DFT results

the gas-phase dissociative ionization e⁻ + IrO2F → IrOF⁺ + O + 2 e⁻
functional: B2GP-PLYP-D3(BJ)//ωB97X-D3(BJ)
remark: not checked against measurements; spin-contaminated
thermochemical threshold energy at 0 K: 15.36 eV

gas-phase ion-pair dissociation e⁻ + GeHI → GeI⁺ + H⁻ + e⁻
functional: PBE0-D3(BJ)//ωB97X-D3(BJ)
remark: not checked against measurements
thermochemical threshold energy at 0 K: 9.30 eV

gas-phase dissociative ionization e⁻ + Zr(OiPr) → Zr + OiPr⁺ (rearranged) + 2 e⁻
functional: r2SCAN-D4//ωB97X-D3(BJ)
remark: not checked against measurements; an atom's spin-orbit lowering may be too small
thermochemical threshold energy at 0 K: 10.49 eV

the gas-phase dissociative electron attachment e⁻ + MoO2Et → MoO2⁻ + C2H5
functional: r2SCAN-D4//ωB97X-D3(BJ)
remark: not checked against measurements
thermochemical threshold energy at 0 K: 1.03 eV

Rh(CO)$_2$⁻ formation by electron attachment to gas-phase RhBr(CO)$_2$ with loss of a neutral bromine atom
functional: PBE0-D3(BJ)//ωB97X-D3(BJ)
remark: not checked against measurements
thermochemical threshold energy at 0 K: 1.18 eV

the gas-phase dissociative ionization e⁻ + LaCl3(NCMe) → LaCl3 + MeCN⁺ + 2 e⁻, NCMe: acetonitrile
functional: B2GP-PLYP-D3(BJ)//ωB97X-D3(BJ)
remark: not checked against measurements
thermochemical threshold energy at 0 K: 13.30 eV

loss of Cl⁻ from WF$_2$Cl$_2$ on gas-phase electron attachment to leave neutral WF$_2$Cl
functional: r2SCAN-D4//ωB97X-D3(BJ)
remark: not checked against measurements
thermochemical threshold energy at 0 K: 0.30 eV

gas-phase electron-impact dissociative ionization e + Si(SiH$_3$)F → Si(SiH$_3$)⁺ + F + 2e
functional: CCSD(T)//ωB97X-D3(BJ)
remark: not checked against measurements
thermochemical threshold energy at 0 K: 13.61 eV

AsO⁻ formation by electron attachment to gas-phase AsOI with loss of a neutral iodine atom
functional: r2SCAN-D4//ωB97X-D3(BJ)
remark: not checked against measurements
thermochemical threshold energy at 0 K: 0.86 eV

gas-phase dissociative ionization e⁻ + GeMe3(SMe) → GeMe2(SMe)⁺ + CH3 + 2 e⁻
functional: PBE0-D3(BJ)//ωB97X-D3(BJ)
remark: not checked against measurements
thermochemical threshold energy at 0 K: 9.38 eV

dissociative ionization of gaseous TiCl$_4$(CO) into TiCl$_3$(CO) + Cl⁺ + 2 e⁻ by electron impact
functional: ωB97M-V//ωB97X-D3(BJ)
remark: not checked against measurements
thermochemical threshold energy at 0 K: 16.11 eV

gas-phase ion-pair formation e⁻ + AlH2(vinyl) → AlH(vinyl)⁺ + H⁻ + e⁻
functional: ωB97M-V//ωB97X-D3(BJ)
remark: not checked against measurements
thermochemical threshold energy at 0 K: 9.43 eV

gas-phase ion-pair formation e⁻ + ZnEt(SH) → Zn(SH)⁻ + C2H5⁺ + e⁻
functional: r2SCAN-D4//ωB97X-D3(BJ)
remark: not checked against measurements
thermochemical threshold energy at 0 K: 9.28 eV

the gas-phase dissociative electron attachment e⁻ + SnH(OH)2 → Sn(OH)2 + H⁻
functional: ωB97M-V//ωB97X-D3(BJ)
remark: not checked against measurements
thermochemical threshold energy at 0 K: 0.15 eV

gas-phase dissociative electron attachment e⁻ + ScH(vinyl)2 → ScH(vinyl) + C2H3⁻
functional: r2SCAN-D4//ωB97X-D3(BJ)
remark: not checked against measurements
thermochemical threshold energy at 0 K: 2.98 eV

gas-phase dissociative ionization e⁻ + SiH2(NHtBu)2 → SiH(NHtBu)2 + H⁺ + 2 e⁻
functional: PBE0-D3(BJ)//ωB97X-D3(BJ)
remark: not checked against measurements
thermochemical threshold energy at 0 K: 17.39 eV